Calculated properties

HSE06 run on (10-10)-oriented Fe3Co2Pt surface (P-3m1, no. 164), film thickness 14.0 Å (remark: doubtful: it includes the strain energy of another functional's geometry) finished: specific surface energy = 2.5 J m⁻²
SevenNet-0 (machine-learned potential) run on TiGeO4 (P21/c), (001) surface, 7.4 Å film finished: specific surface energy = 1.0 J m⁻²
LDA run on (110)-oriented ScZrN2 surface (P4/mmm, no. 123), film thickness 11.3 Å (remark: doubtful: it includes the strain energy of another functional's geometry) finished: specific surface energy = 1.8 J m⁻²
r2SCAN+rVV10 run on Pb7SSe4Te2 (Fmm2, no. 42), Al_Pb center (site 3 of 7), sublattice concentration 1/14 finished: calculated HOMO-LUMO gap = 0.000 eV
PBEsol run on Sr2ZnSb2 (Ibam, no. 72) finished: density of states within about 0.4 eV of the Fermi energy = 0.115 states/eV per atom
PBEsol run on CaPdGa2Ge (I4mm, no. 107), neutral Ca_Pd center, supercell size: 25 atoms finished: density of states within about 0.4 eV of the Fermi energy = 0.315 states/eV per atom
PET-OMat-S (machine-learned potential) run on Y2TiPd9 (P4/mmm, no. 123), neutral Vac_Y center, 24-atom supercell, elemental reference states finished: formation energy E_f = 5.0 eV
r2SCAN run on Li2ZnGeSe4 (Pc, no. 7), Pb_Li center (site 1 of 2), sublattice concentration 1/8 finished: a-axis length = 6.615 Å, lattice parameter b = 6.902 Å, c-axis lattice parameter = 10.76 Å, average distance from the impurity site to the 4 nearest atoms = 2.947 Å, change in average atomic volume = 3.778 %
HSE06 run on stannite Cu2CdSnS4 (I-42m) (remark: doubtful) finished: calculated largest spacing between adjacent energy levels near the Fermi level = 1.050 eV [expt.: band gap 1.4 eV (tetragonal)]
HSE06 run on (100)-oriented La3PdZn surface (C2/m, no. 12), film thickness 8.2 Å finished: E_vac − EF = 2.7 eV
HSE06 run on (110)-oriented YScPt2 surface (Fm-3m, no. 225), film thickness 7.1 Å finished: calculated Eg = 0.0 eV
rev-vdW-DF2 run on HfS2Br2 (C2/m, no. 12) finished: ΔEf = -1.4 eV per atom
HSE06 run on TiCo2Al2 (I4/mmm), neutral H interstitial, 25-atom cell finished: density of states within about 0.4 eV of the Fermi energy = 0.389 states/eV per atom, spin polarisation near the Fermi level = -14.28 %, maximum atom-resolved spin moment = 1.807 Bohr magnetons
r2SCAN+rVV10 run on (11-20)-oriented MgTi5 surface (P-6m2, no. 187), film thickness 4.4 Å finished: E_vac − EF = 3.4 eV
HSE06 run on Mg2AlTaN4 (Pmn2_1, no. 31), Se_N center (site 3 of 3), sublattice concentration 1/16 finished: calculated largest spacing between adjacent energy levels near the Fermi level = 3.991 eV, calculated HOMO-LUMO gap = 0.000 eV
HISS+SOC run on Cs3K2AuAs2, (11-20) thin film, film thickness ~9 Å, plane indexed on the ordered lattice finished: ionisation energy = 2.4 eV